{"formula": "InBi4SbTe9", "sg": "Cm, monoclinic", "xc": "MACE-MPA-0+D3(BJ) (machine-learned potential)", "E_f [eV atom⁻¹]": -0.23}
{"formula": "MoRuP", "sg": "P-62m", "case": "(10-10) surface, 21.0 Å film", "xc": "PET-OMat-S (machine-learned potential)", "specific surface energy [J m-2]": 2.49}
{"formula": "WNb3", "sg": "Pmmm", "case": "under -0.8% of biaxial strain in the (100) plane ({110} on the underlying cubic axes)", "xc": "r2SCAN", "mean density of states in a window of roughly ±0.4 eV centred on EF [states/eV per atom]": 0.985}
{"formula": "HgZnTe2", "sg": "P3m1", "case": "(11-20) surface, 9.0 Å film", "xc": "PBE", "VBM depth below vacuum [eV]": 5.25}
{"formula": "InSbTe3", "sg": "R3m, rhombohedral", "case": "2D slab, layer count 1", "xc": "PBE+D3(BJ)", "remark": "doubtful", "EA [eV]": 4.51}
{"formula": "ordered Al0.5Ga0.5As", "sg": "P4/mmm, tetragonal", "xc": "GFN1-xTB (tight binding)", "B0 [GPa]": 78}
{"formula": "ordered In0.5Ga0.5S", "sg": "P-3m1, trigonal", "case": "2D slab, 3 ML", "xc": "PBE+D3(BJ)", "remark": "doubtful", "VBM depth below vacuum [eV]": 5.84}
{"formula": "gamma-TiAl", "sg": "P4/mmm", "case": "B substituting for Al, 25% B", "xc": "rSCAN", "mean density of states in a window of roughly ±0.4 eV centred on EF [states/eV per atom]": 0.725}